DFT results

According to r2SCAN, LiCrTe2 (P-3m1) has a theoretical density of 5.54 g cm⁻³, an energy above the convex hull of competing phases of -17 meV atom⁻¹ and an E_coh per atom of 3.15 eV per atom.

According to r2SCAN, Pd3O9P2 (C2/m, monoclinic) has a theoretical density of 3.97 g cm⁻³, an E_coh per atom of 4.49 eV per atom and an electronic DOS g(EF) of 0.188 per eV per atom.

At the r2SCAN+rVV10 level, alpha-NiS (P63/mmc, hexagonal) shows a theoretical density of 5.43 g cm⁻³, an energy above the convex hull of competing phases of -26 meV atom⁻¹ and an E_coh per atom of 4.50 eV per atom. As measured, it has a density of 5.5 g/cm³ (NiAs type). As measured, NiS (phase not stated) has a cohesive energy of 797 kJ/mol (heats of formation).

According to r2SCAN+rVV10, Ba3Al3C16 (P6/mmm) has a theoretical density of 3.37 g cm⁻³, an energy above the convex hull of competing phases of 89 meV atom⁻¹, an E_coh per atom of 6.51 eV per atom and an electronic DOS g(EF) of 0.26 per eV per atom.

At the r2SCAN+U level, KLaCoO4 (P4/nmm) shows a theoretical density of 5.16 g cm⁻³, an energy above the convex hull of competing phases of 65 meV atom⁻¹ and an electronic DOS g(EF) of 0.11 per eV per atom.

According to r2SCAN+rVV10, LuLaCs2O4 (P-3m1, trigonal) has a theoretical density of 6.97 g cm⁻³, an energy above the convex hull of competing phases of 44 meV atom⁻¹ and an E_coh per atom of 5.57 eV per atom.

At the r2SCAN+rVV10 level, RbTiCl3 (Cm) shows a theoretical density of 3.12 g cm⁻³ and an E_coh per atom of 4.01 eV per atom.

At the PBE level, VBO3 (C2/c, monoclinic) shows a theoretical density of 4.47 g cm⁻³, an energy above the convex hull of competing phases of 67 meV atom⁻¹, an E_coh per atom of 6.46 eV per atom and an electronic DOS g(EF) of 0.30 per eV per atom.

According to r2SCAN, TiMnSn (Cmmm) has a theoretical density of 6.90 g cm⁻³, an E_coh per atom of 3.95 eV per atom and an electronic DOS g(EF) of 0.507 per eV per atom.

At the PBE level, As (I-43d, cubic) shows a theoretical density of 6.34 g cm⁻³, an energy above the convex hull of competing phases of 365 meV atom⁻¹, an E_coh per atom of 2.60 eV per atom and an electronic DOS g(EF) of 0.38 per eV per atom. As measured, As (R-3m) has a cohesive energy of 302.5 kJ/mol (enthalpy of atomisation). As measured, As (α, R-3m) has a density of 5.727 g/cm³ (293 K).

According to r2SCAN+rVV10, Ba2YInTe5 (Cmc21) has a theoretical density of 5.69 g cm⁻³, an energy above the convex hull of competing phases of -10 meV atom⁻¹ and an E_coh per atom of 4.23 eV per atom.

According to PBE, LuTlCsF5 (C2221, orthorhombic) has a theoretical density of 6.10 g cm⁻³, an energy above the convex hull of competing phases of 21 meV atom⁻¹ and an E_coh per atom of 4.73 eV per atom.